{"compound": "MoNi4", "space_group": "I4/m", "system": "r2SCAN structure", "method": "DFT-PBEsol", "average carrier speed at the Fermi level [×10⁵ m/s]": 2.27}